## loss of one H atom from adsorbed NH₃ to the Mo(321) surface, leaving NH₂* and H*, at a N(CH₃)₂ precoverage of 3.6 per nm², surface cell area 1.11 nm²
harmonic transition-state theory on rev-vdW-DF2 results
remark: this method missed its lab check on clean surfaces' barriers; any barrier to entering the layer is left out
log10 of the reactive sticking probability at 300 °C, assuming no blocking by the layer: -1.7

## reaction (CH3)2NNH2* → N(CH3)2* + NH2* on Ru(0001) precovered with 1.3 cod per nm², 1.59 nm² cell, cod: 1,5-cyclooctadiene
harmonic transition-state theory on RPBE//rev-vdW-DF2 results
remark: any barrier to entering the layer is left out; may be too fast, as any rise to the separated fragments isn't counted
log10 of the reactive sticking probability at 300 °C, assuming no blocking by the layer: -6.7

## the reaction HCHO* → CH2* + O* on Rh(111) precovered with 1.9 (Cp) per nm², 1.57 nm² cell
harmonic transition-state theory on RPBE//rev-vdW-DF2 results
remark: any barrier to entering the layer is left out
log10 of the reactive sticking probability at 300 °C, assuming no blocking by the layer: -11.6

## BH₃(ads) → BH₂(ads) + H(ads) on Ir(111) at a Cl precoverage of 7.8 nm⁻², surface cell area 1.03 nm²
harmonic transition-state theory on optB88-vdW//rev-vdW-DF2 results
remark: the same calculation in rev-vdW-DF2 missed its lab check on clean surfaces' barriers; the search may have missed a lower arrangement of the layer; any barrier to entering the layer is left out; the saddle is mainly another motion than the bond's breaking; further bonds break past the saddle
log10 of the reactive sticking probability at 300 °C, assuming no blocking by the layer: 0.0